formula, symmetry, functional, shear modulus [GPa], Young's modulus [GPa]
Sc3ZrTiN5, I4mm, GGA-PBEsol, 181, 434